Computed values

Within PET-OMAD-S (machine-learned potential), the (100) surface of Ga4AlAs5 (Imm2) (6.0 Å film) is found to have a surface energy per unit area of 0.69 J/m2. In the lab, ZrO2 (tetragonal, P42/nmc) shows a mean surface energy of 0.9 J/m² (nanostructure, surface enthalpy, nanocrystalline samples, area from XRD crystallite size, oxide melt solution calorimetry). The (100) surface of ZrO2 (P42/nmc) (5.4 Å film) was studied in r²SCAN, where its surface energy per unit area equals 1.87 J/m2. Within RPBE+D3, the (010) surface of Ga3PAs2 (Imm2) (11.8 Å film) is found to have a surface energy per unit area of 0.74 J/m2. a PtPdSe4(001) slab (P21/c, No. 14) (11.8 Å thick film) was studied in GGA-PBEsol, where its surface energy per unit area equals 0.63 J/m2. Within PET-MAD-S 1.6 (machine-learned potential), the (100) surface of TiTaSiGe (Pmn21) (5.2 Å film) is found to have a surface energy per unit area of 1.75 J/m2. an ordered Ga0.5Al0.5As0.5Sb0.5(11-20) slab (P3m1, No. 156) (8.5 Å thick film) was studied in GGA-PBE, where its surface energy per unit area equals 0.40 J/m2. a hexagonal MoP(11-20) slab (11.2 Å thick film) was studied in GGA-PBEsol, where its surface energy per unit area equals 2.73 J/m2. a beta-Mn2V2O7(010) slab (C2/m, No. 12) (8.5 Å thick film) was studied in MACE-MPA-0 (machine-learned potential), where its surface energy per unit area equals 0.71 J/m2. Within GGA-PBE, an ordered W0.5Mo0.5N(11-20) slab (P3m1, No. 156) (5.8 Å thick film) (remark: doubtful: it includes the strain energy of another functional's geometry) is found to have a surface energy per unit area of 1.26 J/m2. a Ga3Ge2(10-11) slab (R-3m, No. 166) (5.3 Å thick film) was studied in PET-OMAD-S (machine-learned potential), where its surface energy per unit area equals 0.41 J/m2. a L12 VIr3(111) slab (8.8 Å thick film) was studied in rev-vdW-DF2 (remark: doubtful: it includes the strain energy of another functional's geometry), where its surface energy per unit area equals 2.89 J/m2. an ordered W0.6Mo0.4(001) slab (C2/m, No. 12) (10.0 Å thick film) was studied in PET-OMat-S (machine-learned potential), where its surface energy per unit area equals 3.20 J/m2. a Li4SrN2(110) slab (I41/amd, No. 141) (4.0 Å thick film) was studied in WC, where its surface energy per unit area equals 1.61 J/m2. a NiCu3(010) slab (C2/m, No. 12) (6.3 Å thick film) was studied in EAM (force field), where its surface energy per unit area equals 2.44 J/m2. Within EAM (force field), a NiCu2(100) slab (Immm, No. 71) (6.2 Å thick film) is found to have a surface energy per unit area of 2.56 J/m2. Within GGA-PBEsol, an ordered Ga0.2Al0.8P(100) slab (I-4, No. 82) (4.4 Å thick film) (remark: doubtful: it includes the strain energy of another functional's geometry) is found to have a surface energy per unit area of 1.27 J/m2. Within GGA-PBE, an YIn2N3(001) slab (Immm, No. 71) (10.0 Å thick film) is found to have a surface energy per unit area of 1.89 J/m2. Within GGA-PBE, a RuRhAl2(110) slab (P4/mmm, No. 123) (4.2 Å thick film) is found to have a surface energy per unit area of 2.23 J/m2. Within SevenNet-l3i5 (machine-learned potential), the (001) surface of LuN (Fm-3m) (4.7 Å film) is found to have a surface energy per unit area of 1.10 J/m2. a CoCu5(001) slab (P2/m, No. 10) (6.2 Å thick film) was studied in r²SCAN (remark: doubtful: it includes the strain energy of another functional's geometry), where its surface energy per unit area equals 1.56 J/m2. The (10-10) surface of ScOs2 (P63/mmc) (8.9 Å film) was studied in PET-OMat-S (machine-learned potential), where its surface energy per unit area equals 2.33 J/m2. a TiVO4(100) slab (Pmn21, No. 31) (3.7 Å thick film) was studied in PBE+U (remark: doubtful: it includes the strain energy of another functional's geometry), where its surface energy per unit area equals 0.45 J/m2. a NbWMo(010) slab (Fmm2, No. 42) (6.8 Å thick film) was studied in GGA-PBEsol, where its surface energy per unit area equals 3.15 J/m2. Within GGA-PBEsol, a PdNiSi(10-10) slab (P-62m, No. 189) (21.1 Å thick film) is found to have a surface energy per unit area of 2.05 J/m2. an ordered Zr0.5Ti0.5N(10-10) slab (R-3m, No. 166) (3.6 Å thick film) was studied in GGA-PBE, where its surface energy per unit area equals 2.48 J/m2. a TlSe-type TlInSe2(101) slab (5.2 Å thick film) was studied in MACE-MPA-0 (machine-learned potential), where its surface energy per unit area equals 0.14 J/m2. a CaF2-type CoSi2(111) slab (12.3 Å thick film) was studied in LDA (remark: doubtful: it includes the strain energy of another functional's geometry), where its surface energy per unit area equals 1.79 J/m2. a SrAg2Hg(001) slab (Cmcm, No. 63) (11.3 Å thick film) was studied in PET-OMAD-S (machine-learned potential), where its surface energy per unit area equals 0.74 J/m2. Within GGA-PBE, a TiW3(010) slab (Cmmm, No. 65) (4.5 Å thick film) (remark: doubtful: it includes the strain energy of another functional's geometry) is found to have a surface energy per unit area of 2.98 J/m2. Within optB88-vdW, the (110) surface of AgNiAl (I4mm) (8.5 Å film) (remark: doubtful: it includes the strain energy of another functional's geometry) is found to have a surface energy per unit area of 1.41 J/m2. The (11-20) surface of Zn2SSe (R3m) (7.8 Å film) was studied in LDA, where its surface energy per unit area equals 0.56 J/m2. The (11-20) surface of HfMoCN (P3m1) (7.5 Å film) was studied in MACE-MPA-0 (machine-learned potential), where its surface energy per unit area equals 2.07 J/m2.